Simulation summary

With r²SCAN+rVV10, we obtain for PtTeSe on PdS2 a binding energy of 18.31 meV/Å². Calculations on GeH on BiOBr with r²SCAN+rVV10 yield a binding energy of 8.49 meV/Å² and an interface dipole of 0.018 eV.